compound & case & method & remark & passivation reaction energy (negative if exothermic) exchanging atoms with orthorhombic S8 (Fermi level at mid-gap of amorphous In2O3) [eV] & passivation reaction energy (negative if exothermic) from H2S, releasing H2 (Fermi level at mid-gap of amorphous In2O3) [eV] \\
\hline
O-deficient site (V_O) with added S close to the a-HfO2/a-In2O3 interface & z = 0.0 Å into amorphous HfO2, with z = 0 at interface 1 & hybrid DFT (HSE06) & one site in one model; a lower state of another sort isn't counted; a lower structure may be missing; the defect moves or rebonds away from this site; includes a wider rearrangement of the stack; an unsure charge correction; its depth differs with its charge; not checked against measurements & -2.44 & -2.02 \\